Calculated properties

MgAu2Sb in P4/mmm, tetragonal
functional: r2SCAN
N(EF) with SOC: 0.26 per eV per atom

Hf5CoRu4 in P4/mmm, tetragonal
functional: r2SCAN
N(EF) with SOC: 0.32 per eV per atom
E_coh (SOC): 6.69 eV/atom

Pt5Ga3 in Cmmm, orthorhombic
functional: r2SCAN
N(EF) with SOC: 0.34 per eV per atom

Pt5Cu2 in C2/c, monoclinic
functional: r2SCAN
N(EF) with SOC: 0.90 per eV per atom
E_coh (SOC): 4.85 eV/atom

CoPt2Te6 in C2/m, monoclinic
functional: r2SCAN+rVV10
N(EF) with SOC: 0.22 per eV per atom

IrPdIn2 in P4/mmm, tetragonal
functional: r2SCAN
N(EF) with SOC: 0.40 per eV per atom

BaBi2Sb in P4/mmm, tetragonal
functional: r2SCAN+rVV10
N(EF) with SOC: 0.56 per eV per atom

TaMn8Ru3 in P3m1, trigonal
functional: r2SCAN
N(EF) with SOC: 0.69 per eV per atom
E_coh (SOC): 4.29 eV/atom